DFT results

CH3C(C)CHC(C)CH3 adsorbed on Ru(0001) precovered with 9.8 O per nm², 1.02 nm² cell / r²SCAN+rVV10//rev-vdW-DF2 (remark: the same calculation in rev-vdW-DF2 missed its lab check on clean surfaces) / formation energy with CH4(g) and H2(g) as reference states 6.73 eV / adsorption energy difference from the bare surface (positive if weaker) 1.49 eV